compound & symmetry & system & method & calculated minimum direct energy gap [eV] \\
\hline
RhLiNa$_{2}$H$_{6}$ & Fm-3m & (110) face, 5.1 Å film & HSEsol & 4.488 \\